When (CH₃)₃CNH₂* → CH₃C(CH₂)(CH₃)NH₂* + H* on Ru(0001) already carrying 2.9 × 10¹⁴ PF₃/cm² (1.02 nm² cell) is calculated with rev-vdW-DF2 (remark: this method missed its lab check on clean surfaces' barriers; any barrier to entering the layer is left out), the energy of the transition state relative to the gas-phase reactant is -0.96 eV.

When the decomposition of Ta(CH₃)₃Cl₂* to Ta(CH₃)₃Cl* + Cl* over silicon-terminated TaSi₂(101̄2) with preadsorbed iodine (6.5 atoms/nm²) (1.53 nm² cell) is calculated with harmonic transition-state theory on rev-vdW-DF2 (remark: this method missed its lab check on clean surfaces' barriers; the surface itself rearranges; an adsorbed state may be short-lived; the saddle has no imaginary mode on a rigid slab; the layer rearranges into a higher form than its reference, and a lower one may exist; the search may have missed a lower arrangement of the layer; the saddle is mainly another motion than the bond's breaking; may be too fast, as any rise to the separated fragments isn't counted), the log10 of the forward rate constant in s⁻¹ (200 °C) is -8.8, the log10 of the forward rate constant in s⁻¹ (300 °C) is -5.5 and the log10 of the forward rate constant in s⁻¹ (400 °C) is -3.3.

We ran r²SCAN+rVV10 on a 4-atom Rh cluster on bare hexagonal La2O3(0001) (lowest flat-lying form) and found that its shortest Rh-Rh distance within the cluster is 2.50 Å, its shortest distance to a surface O atom is 2.03 Å, its net Bader charge on the cluster is -0.05 e, its net Hirshfeld spin moment on the cluster is 5.6 μB and its adhesion energy against the free cluster frozen in this shape (positive if bound) is 5.57 eV.

When interstitial H in the near-interface region of the Al₂SiO₅/GaN(0001) system (2.3 Å into the amorphous Al2SiO5 from interface 2, the N face, (000-1), of GaN against Al2SiO5, bonded to 2 O at charge +1, bonded to 1 Al at charge -1) is calculated with TASK (remark: one site in one model; the same calculation in HSE06 missed its lab check), the transition level above valence band of GaN (+1/-1) is 2.19 eV.

We ran r²SCAN on HSE06 geometries on Te on P's site next to a vacancy of P in zinc-blende GaP [F-43m] (charge +1, spin 1/2, about C1 symmetry, nucleus: Ga with 2 P at 2.41 to 2.43 Å, 1 Ga at 2.70 Å and 1 Te at 2.89 Å, 3.46 Å from the atom with the most spin) (remark: this charge is never the stable one; the isotropic part lacks core polarization; in a test radical the isotropic part was over 25% off the all-electron value) and found that its isotropic ⁶⁹Ga hyperfine coupling a is 173 MHz and its axial ⁶⁹Ga hyperfine coupling b (A∥ = a + 2b) is 19.9 MHz.

When ZnO:Li,Y (16.7 and 16.7 cat%, respectively), layered hexagonal structure with the layers fixed flat (stress-free, one quasi-random Zn32Li8Y8O48 cell) is calculated with r²SCAN+rVV10 (remark: not checked against measurements), the lattice constant a is 3.487 Å and the lattice constant c is 4.514 Å.

We ran r2SCAN meta-GGA on an O atom (bonded to 3 In; 1.79 Å from the defect) at an O vacancy (charge +2; the missing O was bonded to 4 In; nearest metals In at 2.2 Å, In at 2.4 Å, In at 2.5 Å, In at 2.5 Å and In at 3.0 Å) in a-InGaZnO (In:Ga:Zn = 3:2:1) (remark: not checked against measurements; a learned potential made the glass; without the cell's charged background, about 0.2 eV higher per unit of positive charge; with the core hole its sign may differ) and found that its initial-state O 1s binding-energy shift (relative to its element's mean in the defect-free film) is 0.17 eV and its initial-state O 1s binding-energy shift (relative to the same atom without the defect) is 0.20 eV.

When the first intermediate in the aqueous cleavage of the Si-O bond of Si(OH)3-OGe(OH)3 (a cluster model of SiGe's oxide) by H3PO4 with H3O⁺ (3 further explicit waters, etchant at 1 mol/L, its parts already together, associative path; at this point: adduct) is calculated with ωB97M-V/SMD//B3LYP-D4, the Si-O Wiberg bond order (bond to the leaving group) is 0.68, the intrinsic atomic orbital charge on the central Si is 1.87 e and the intrinsic atomic orbital charge on the leaving O is -0.97 e.

When the reaction HfHF* → HfF* + H* on Hf/N-terminated HfN(100) is calculated with rev-vdW-DF2 (remark: this method puts whole depositions too far uphill), the reaction energy (each species adsorbed separately) is 0.99 eV.

We ran transition-state theory on ωB97M-V//r²SCAN+rVV10 on the ligand transfer F* + TiCl4 → Cl* + TiFCl3, which hands Cl to a top Hf atom (originally bonded to 5 F and 3 O; already with 2 Cl in place of as many F; already 2.8 Å from its original site) on fluorinated monoclinic HfO2(-111), with 18.3 F per nm² (1.31 nm² cell) (remark: r2SCAN+rVV10 missed its lab check on barriers; a higher saddle may lie on the way; a lower path may exist; the barrier may be largely the molecule's release from another site; the starting surface has a lower form; the surface is metastable, as it has a lower form) and found that its log10 of the rate of crossing the barrier in s⁻¹ (from the gas at 1 Torr, per free site, 250 °C) is -4.0 and its log10 of the rate of crossing the barrier in s⁻¹ (from the gas at 1 Torr, per free site, 350 °C) is -3.4.

We ran ωB97M-V without VV10//ωB97X-D3(BJ) on gaseous TeMe(NHtBu) (name: (tert-butylamido)(methyl)tellurium) (remark: not checked against measurements) and found that its mean static electronic polarizability is 17.0 Å³.

We ran r2SCAN meta-GGA on F trapped at a vacancy of Ta in Ta5N6 [P63/mcm] (the lowest of the inequivalent Ta sites, F next to 2 Ta and 4 N) (remark: not checked against measurements; the real crystal is probably full of vacancies, unlike this ideal one; includes the vacancy's move to another kind of site; a site further from the vacancy may bind it more) and found that its binding energy of interstitial F to the vacancy (positive if they attract, without zero-point energy) is 0.04 eV and its binding energy of interstitial F to the vacancy (positive if they attract, with zero-point energy) is 0.03 eV.

When the gas-phase protolysis MoH(NH2)Cp2 + NH3 → Mo(NH2)2Cp2 + H2 is calculated with r²SCAN-D4//ωB97X-D3(BJ) (remark: the same calculation in ωB97M-V missed its lab check on activation energies), the activation enthalpy at 298 K (from separated reactants, singlet path) is 158.8 kJ/mol.

When substitutional C on an O site with added F near the amorphous SiO₂/amorphous InGaZnO₄ interface (4.0 Å into the amorphous InGaZnO4 from interface 1) is calculated with HISS (remark: one site in one model; shallow levels aren't counted; includes a wider rearrangement of the stack), the stable charge across the gap of amorphous InGaZnO4 is 5 e.

When MgZnO₂:H (space group Pmc2₁) with H substituting 3.12% of O, [H_O] = 1.3×10²¹ cm⁻³ (ordered alloy, periodic array of neutral dopants, site beside 2 Mg and 2 Zn, at the undoped r2SCAN lattice, site symmetry m, no spin-orbit coupling) is calculated with r2SCAN meta-GGA (remark: not checked against measurements; another form is close in energy, and other methods may prefer it), the Fermi level above the conduction band edge (undoped host with as many electrons in rigid bands) is 1.096 eV and the density of states at the Fermi level (undoped host with as many electrons in rigid bands) is 2.3e+21 per eV per cm³.

We ran RPBE on r²SCAN geometries on substitutional vanadium on an ruthenium site in a-Ru₈₀P₂₀ (mean over sites) (remark: the same calculation in r2SCAN missed its lab check; a learned potential made the glass; sites were chosen for an easy hop of the host's atom) and found that its activation energy of the vacancy hop relative to Ru's own (barrier difference less binding) is -0.23 eV.